Formula  Symmetry  Case  Theory  Remark  Result
Ge2Si3  #74  Ga substitutional on Si (site 1 of 3), dopant: Ga, 16.7%  WC  -  computed gap between filled and empty levels 0.000 eV
magnesium selenide (MgSe2)  #58  neutral Se antisite on the Mg site, Se-rich limit, 24-atom supercell  r2SCAN+D3(BJ)  -  formation energy 1.75 eV
SnSi5C2Ge4  #156  neutral C-site vacancy (4-fold site), 36 atoms per supercell  BLYP  -  density of states within about 0.4 eV of the Fermi level 0.242 states/eV per atom
lanthanum titanium oxide (La4Ti3O12)  #148  In substitutional on Ti (site 2 of 2), on 1 of 6 sublattice sites  vdW-DF-cx  doubtful: it includes the strain energy of another functional's geometry  substitution energy 7.73 eV
Zr4C3Si  #194  neutral C self-interstitial, 64 atoms per supercell  DFT (PBEsol)  -  density of states within about 0.4 eV of the Fermi level 0.239 states/eV per atom
Rb2LiCdF6  Fm-3m  neutral Li-on-Cd antisite, 40-atom cell  mBEEF  doubtful: the average over energy may be far from the value at the Fermi level itself, and can even change the other way  density of states within about 0.4 eV of the Fermi level 0.938 states/eV per atom
La2Sc  R32  (10-10) surface, 3.6 Å film  hybrid DFT (HSE06)  -  density of states within about 0.2 eV of the Fermi level 1.696 states/eV per atom
Mg2Cd3S3Te2  #8  neutral S-site vacancy (site 1 of 3), 30-atom supercell, elemental reference states  hybrid DFT (HSE06)  doubtful: it includes the strain energy of another functional's geometry  formation energy 4.53 eV
cubic La2O3  -  W substitutional on La (site 1 of 2), on 1 of 16 sublattice sites  DFT (PBEsol)  -  net spin moment of the cell 2.926 μB
Co-Ni-Sn compound CoNi2Sn4  #12  (001) surface, 10.0 Å thick  SevenNet-0 (machine-learned potential)  -  surface energy 0.63 J/m²
Pt-Cu-Sn compound Pt4CuSn  #12  -  DFT (PBEsol)  -  elastic Debye temperature 224.5 K
Mn-Fe-Pt-Pd compound MnFe8Pt2Pd  #6  neutral N in an interstitial position, 24 atoms per supercell  DFT (PBEsol)  not the ground state  density of states within about 0.4 eV of the Fermi level 1.159 states/eV per atom; spin polarisation near the Fermi level -18.34 %; net spin moment of the cell 46.1 μB; largest spin moment on one atom 2.659 μB
potassium sodium iodide (K3Na2I5)  #71  -  HISS  -  computed smallest direct gap 5.061 eV
cesium thallium titanium bromide (Cs2TlTiBr6)  #139  -  r2SCAN-L  -  computed widest gap near the Fermi level 1.421 eV; computed gap between filled and empty levels 0.437 eV
Hf-Sc-Ru-In compound Hf2ScRu4In  #10  -  PET-OMat-S (machine-learned potential)  -  formation energy -0.56 eV per atom
HgP2  P-3m1  neutral Hg vacancy, 27-atom cell  r2SCAN+D3(BJ)  -  density of states within about 0.4 eV of the Fermi level 0.043 states/eV per atom
(010)-oriented monoclinic ScOF surface  -  7.7 Å thick  HSE03  -  ionization potential 4.57 eV
TmC3O6H3  #160  S substitutional on O (3-fold site), dopant: S, 16.7%  hybrid DFT (HSE06)  -  net spin moment of the cell 2 μB; largest spin moment on one atom 1.984 μB
(010)-oriented HgSbTeI surface  #8  4.2 Å thick  revTPSS  -  electron affinity 3.39 eV
calcium copper germanide (CaCu2Ge)  #194  neutral B in an interstitial position, 32-atom supercell, elemental reference states  DFT (LDA)  doubtful: it includes the strain energy of another functional's geometry  formation energy 1.53 eV
(010)-oriented Sr6GeN2 surface  #12  7.9 Å thick  DFT (r2SCAN)  doubtful: the k-points may have missed a band edge, or a crossing of bands  ionization potential 2.49 eV
manganese tungsten oxide (Mn3WO6)  #148  neutral Mn antisite on the W site (site 1 of 2), 40 atoms per supercell  DFT (r2SCAN)  not the ground state  net spin moment of the cell 61 μB; largest spin moment on one atom 4.240 μB
niobium phosphide (NbP2)  #12  (010) surface, 8.1 Å thick  hybrid DFT (HSE06)  -  computed band gap 0.00 eV
tin silicide (SnSi5)  #36  neutral Si antisite on the Sn site, Si-rich limit, 36-atom supercell  hybrid DFT (HSE06)  doubtful: it includes the strain energy of another functional's geometry  formation energy 0.71 eV